DFT results

Task: estimate the transition-state theory on rev-vdW-DF2//r2SCAN+rVV10 (no better than guessing on published processes) result for the initial uptake of tricarbonyl(trimethylenemethane)ruthenium with no inhibitor on Rh(111) (clean) vs. a-SiO2 (4.1 OH nm⁻²) (precursor pressure of 10 Pa) (remark: this method missed its lab check on sticking probabilities; first steps on ideal surfaces, not a film's selectivity; one patch of a glass that a learned potential made; the limits are for a further step that takes 1 s or no time; the reference surface relaxed to a lower form; the slab has a lower form; this approach missed its lab check on selectivity; uptake on Rh(111) may be too high).
Answer: lower bound on log10(r_uptake on Rh(111) / r_uptake on SiO2) at 250 °C 7.9, lower bound on log10(r_uptake on Rh(111) / r_uptake on SiO2) at 350 °C 7.5, upper limit of log10(R_Rh(111)/R_SiO2) for uptake at 250 °C 10.3 and upper limit of log10(R_Rh(111)/R_SiO2) for uptake at 350 °C 11.6